Calculations on Al(CH3)3F* + MoF5* → Al(CH3)2F* + Mo(CH3)F5* on Mo(111) with optB88-vdW//rev-vdW-DF2 (remark: the same calculation in rev-vdW-DF2 missed its lab check; only an estimate, as no saddle converged; further bonds break past the saddle) yield a reaction barrier referenced to the separately adsorbed reactants of 1.74 eV.
With rev-vdW-DF2, we obtain for Rh(CH2CHCH2)3* + O* -> Rh(CH2CHCH2)2* + CH2CHCH2O* on Rh (111) (remark: this method missed its lab check; a lower path, on which other bonds change too, may exist; the barrier may be far too high, as the path may not begin at the reactant's lowest pose; only an estimate, as no saddle converged) a reaction barrier referenced to the separately adsorbed reactants of 0.72 eV.
With r²SCAN+rVV10//rev-vdW-DF2, we obtain for Ni(TMEDA)Cl2* + Al(CH3)2* → Ni(TMEDA)Cl* + Al(CH3)2Cl* on Al-terminated Ni2Al3(10-11) (tmeda: tetramethylethylenediamine) (remark: the same calculation in rev-vdW-DF2 missed its lab check; a lower path, on which other bonds change too, may exist; a much lower path may exist) a reaction barrier referenced to the separately adsorbed reactants of 1.49 eV.
With optB88-vdW//rev-vdW-DF2, we obtain for the reaction Ti(CH3CH(CH3)O)2* + H* → Ti(CH3CH(CH3)O)* + CH3CH(CH3)OH* on Si/Ti-terminated Ti5Si3(0001) (remark: the same calculation in rev-vdW-DF2 missed its lab check; the program warned about an electronic state) a reaction barrier referenced to the separately adsorbed reactants of 3.22 eV.
With optB88-vdW//rev-vdW-DF2, we obtain for the reaction NH3* + F* → NH2* + HF* on Ni/Si-terminated NiSi(010) (axes b < a < c) (remark: the same calculation in rev-vdW-DF2 missed its lab check) a reaction barrier referenced to the separately adsorbed reactants of 1.63 eV.
With optB88-vdW//rev-vdW-DF2, we obtain for the reaction ScBr3* + Al* → ScBr2* + AlBr* on Al/Sc-terminated Al3Sc(111) precovered with 16.4 Al per nm² (1.16 nm² cell) (remark: the same calculation in rev-vdW-DF2 missed its lab check on clean surfaces' barriers; the surface itself rearranges; the layer rearranges into a lower form than its reference; an adsorbed state may be short-lived) a reaction barrier referenced to the separately adsorbed reactants of 0.59 eV.
Calculations on the reaction MoOCl4* + H* → MoOCl3* + HCl* on Mo/Si-terminated tetragonal MoSi2(110) with r²SCAN+rVV10//rev-vdW-DF2 (remark: the same calculation in rev-vdW-DF2 missed its lab check) yield a reaction barrier referenced to the separately adsorbed reactants of 1.33 eV.
Calculations on the elementary step cyclo[CH(O)CHCHCHCHCH]* + O* -> cyclo[CCHCH(O)CHCHCH]* + OH* on the W(110) surface with optB88-vdW//rev-vdW-DF2 (remark: the same calculation in rev-vdW-DF2 missed its lab check) yield a reaction barrier referenced to the separately adsorbed reactants of 1.63 eV.
With optB88-vdW//rev-vdW-DF2, we obtain for the reaction H2* + Br* → HBr* + H* on Al-terminated D023-ZrAl3(110) (remark: the same calculation in rev-vdW-DF2 missed its lab check; the saddle has no imaginary mode on a rigid slab) a reaction barrier referenced to the separately adsorbed reactants of 1.59 eV.
With RPBE//rev-vdW-DF2, we obtain for the reaction SiCH3* + H* → CH4* + Si* on Si-terminated Mo5Si3(110) (remark: a lower path, on which other bonds change too, may exist) a reaction barrier referenced to the separately adsorbed reactants of 2.60 eV.
With optB88-vdW//rev-vdW-DF2, we obtain for the reaction TiF4* + H* → TiF3* + HF* on Al-terminated γ-TiAl(110) precovered with 8.8 H per nm² (1.37 nm² cell) (remark: the same calculation in rev-vdW-DF2 missed its lab check on clean surfaces' barriers; a lower path, on which other bonds change too, may exist; only an estimate, as no saddle converged) a reaction barrier referenced to the separately adsorbed reactants of 2.44 eV and a ΔΔE_TS (covered − clean, each vs. gas phase) of -0.23 eV.
With optB88-vdW//rev-vdW-DF2, we obtain for the reaction Ru(dmpd)2* + O* → Ru(CH3C(CH2)CC(CH2)CH3)(dmpd)* + OH* on Ru(10-11) (dmpd: 2,4-dimethylpentadienyl) (remark: the same calculation in rev-vdW-DF2 missed its lab check) a reaction barrier referenced to the separately adsorbed reactants of 0.96 eV.